Computed values

BEEF-vdW gives VTa<sub>2</sub>Se<sub>4</sub> in C2/m, no. 12 a mean density of states in a window of roughly ±0.2 eV centred on E<sub>F</sub> of 0.447 states/eV per atom, a spin polarisation near the Fermi level of 32.43 % and a maximum local spin moment of 2.029 Bohr magnetons.
MS1 gives InGeSb in R3m a mean density of states in a window of roughly ±0.2 eV centred on E<sub>F</sub> of 0.399 states/eV per atom and a mean carrier speed at the Fermi energy of 9.513 10⁵ m/s.
MS2 gives BaLaPd<sub>2</sub>P<sub>2</sub> in P-3m1, no. 164 a mean density of states in a window of roughly ±0.2 eV centred on E<sub>F</sub> of 0.256 states/eV per atom.
SCAN+rVV10 predicts that Ti6PtIn in Pm-3 has a mean density of states in a window of roughly ±0.2 eV centred on E<sub>F</sub> of 1.039 states/eV per atom.
HISS gives A15 Nb3Pt in Pm-3n a mean density of states in a window of roughly ±0.2 eV centred on E<sub>F</sub> of 0.931 states/eV per atom.
PBEsol predicts that YLuNi<sub>2</sub>In<sub>4</sub> in Amm2, no. 38 (remark: doubtful) has a mean density of states in a window of roughly ±0.2 eV centred on E<sub>F</sub> of 0.451 states/eV per atom.
PBEsol gives Nb5V2 in I4/mmm (-3.6% biaxial strain in the (001) plane) (remark: doubtful: the average over energy may be far from the value at the Fermi level itself, and can even change the other way) a mean density of states in a window of roughly ±0.2 eV centred on E<sub>F</sub> of 1.435 states/eV per atom.
r²SCAN+rVV10 predicts that HfW<sub>2</sub>CrN<sub>2</sub> in P4mm, no. 99 (at the lattice parameters of TiW<sub>2</sub>CrN<sub>2</sub>) has a mean density of states in a window of roughly ±0.2 eV centred on E<sub>F</sub> of 0.300 states/eV per atom.